Task: estimate the PBEsol on HSE06 geometries result for an O vacancy (charge +1; spin moment 1 μB; 3.2 Å into the amorphous HfO2 from the interface; nearest its centre are Hf at 2.1 Å, Hf at 2.2 Å and Hf at 2.4 Å) in a stack of Si(001)–HfO2 interface (remark: atoms' shifts narrowly missed their lab check; one small model of the interface).
Answer: defect-induced Hf 4f BE shift in the initial-state approximation (one atom, 2.1 Å from the defect center) 0.43 eV, defect-induced Hf 4f BE shift in the initial-state approximation (one atom, 2.2 Å from the defect center) 0.37 eV, defect-induced Hf 4f BE shift in the initial-state approximation (one atom, 2.4 Å from the defect center) 0.17 eV, defect-induced O 1s BE shift in the initial-state approximation (one atom, 2.5 Å from the defect center) 0.46 eV, defect-induced O 1s BE shift in the initial-state approximation (one atom, 2.6 Å from the defect center) 0.45 eV and initial-state O 1s core-level shift (CLS) in binding energy due to the defect for a single atom at 2.8 Å from its centre (lower in value of 2 inequivalent sites there) 0.19 eV